DFT results

Q: What does HSE06 give for the (101) surface of niobium dioxide (NbO2) in I4_1/a (outermost layer 2 O, subsurface 2 O and Nb, from the bulk band edges)?
A: The E_vac − E_CBM is 3.69 eV.

Task: estimate the PBE0 result for Ti on Si's site next to interstitial H in beta-Si3N4 in P63/m.
Answer: binding energy (Ti_Si^0 + H_i^1+ -> (Ti_Si-H_i)^1+, positive = bound) 0.06 eV, binding energy (Ti_Si^1- + H_i^1+ -> (Ti_Si-H_i)^0, positive = bound) 0.90 eV, binding energy (Ti_Si^0 + H_i^1- -> (Ti_Si-H_i)^1-, positive = bound) 0.96 eV and binding energy (Ti_Si^1- + H_i^1- -> (Ti_Si-H_i)^2-, positive = bound) -0.02 eV

Task: estimate the r2SCAN result for AgGdSi(11-21) surface in P-62m (outermost layer AgSi, subsurface Gd).
Answer: workfunction 3.76 eV

Task: estimate the r2SCAN+U+rVV10 result for C14H30CoN2O16(100) surface in P-1 (outermost layer O, subsurface O and CH4O).
Answer: displacement of surface oxygen atoms away from the middle of the slab -0.19 Å